Simulation summary

According to LDA, a bilayer of WSSe (Se-W-S from the bottom) on WSSe (S-W-Se from the bottom) sliding from AbA BcB to AbA CaC stacking (at -2% biaxial strain, sites lettered from the bottom, anions in capitals) (remark: not checked against measurements) has a 2D elastic constant C11 of one layer of 170.2 N/m and a 2D elastic constant C12 of one layer of 30.9 N/m.

According to r2SCAN+rVV10, the AbBcBbA BcCaCcB → AbBcBbA CaAbAaC interlayer slide in parallel bilayer WSi₂N₄ (compressive normal stress of 1 GPa across the layers, letters run bottom to top, capital letters denote anions) (remark: not checked against measurements) has a 2D elastic constant C11 of one layer of 601.3 N/m and a 2D elastic constant C12 of one layer of 168.4 N/m.